Computed values

ZrPd3Ge3Si [Pm], neutral silicon-on-germanium antisite defect (next to 4 Ge, 5 Pd and 1 Zr), 32 atoms per supercell / DFT-r2SCAN / average outward displacement of the defect's nearest neighbors -0.043 Å / maximum atomic displacement in the host lattice 0.092 Å
Ag2Cu3Al [P2/m], (110) surface, 9.4 Å film / DFT-HSE06 (remark: doubtful: it includes the strain energy of another functional's geometry) / γ_surf 1.14 J m⁻²
Pt2AgB [P21/m], zinc at the silver position, 1 out of 8 / DFT-PBEsol / energy of substitution -0.56 eV
MgTiPd14 [P4/mmm], neutral O interstitial, 32-atom cell / DFT-r2SCAN / maximum atomic displacement in the host lattice 0.250 Å
selenium [Cmcm], (110) facet, t_film = 8.7 Å / PBEsol+D3(BJ) (remark: doubtful) / work function φ 4.77 eV; vs experiment: Se (gray, P3121): work function 5.9 eV (listed as electronic, not thermal, work function)
NiCu3 [P4/mmm], lithium at the copper position (next to 8 Cu and 4 Ni), 1 out of 24 / r2SCAN+rVV10 / mean density of states in a window of roughly ±0.4 eV centred on E_F 0.694 states/eV per atom
La5Ir2Sn [Fmmm], Pb substituting for Sn, 1 in 4 / DFT-HSE06 / mean density of states in a window of roughly ±0.4 eV centred on E_F 0.787 states/eV per atom
BaIn2Te4 [I422], (100) surface, 16.9 Å film / DFT-HSE06 / mean distance to the closest neighbouring atom 2.919 Å / slab thickness between the outermost nuclei 16.15 Å / minimum interatomic distance 2.796 Å
InGa2AsSb2 [P3m1], neutral arsenic-on-gallium antisite defect (next to 4 Sb), relative to the pure elements, supercell of 24 atoms / DFT-r2SCAN / defect formation enthalpy ΔH_f 1.66 eV
HBiSe2O6 [Cmc21], neutral oxygen vacancy (site 3 of 4), relative to the pure elements, supercell of 60 atoms / HSE06+D3(BJ) (remark: doubtful: it includes the strain energy of another functional's geometry) / defect formation enthalpy ΔH_f 2.46 eV
CsCuS [Cmcm], (100) facet, t_film = 5.3 Å / DFT-r2SCAN / ionization potential (IP) 1.95 eV
NaIBr2 [P63/mmc], tellurium at the bromine position, 1 out of 16 / r2SCAN+D3(BJ)-ATM / energy of substitution 1.91 eV
L21 ZrNi2In, (110) facet, t_film = 8.8 Å / DFT-r2SCAN / γ_surf 1.62 J m⁻²
VMo4 [C2/m], (001) surface, 10.7 Å film / DFT (LDA) (remark: doubtful: it includes the strain energy of another functional's geometry) / γ_surf 3.53 J m⁻²
K3Pt2O4 [Cmcm], neutral platinum vacancy (site 2 of 2), relative to the pure elements, supercell of 36 atoms / BEEF-vdW (remark: doubtful: it includes the strain energy of another functional's geometry) / defect formation enthalpy ΔH_f 1.74 eV
Nb2AgF12 [P-1], two-dimensional crystal, 2 ML / rVV10 / mean density of states in a window of roughly ±0.2 eV centred on E_F 0.376 states/eV per atom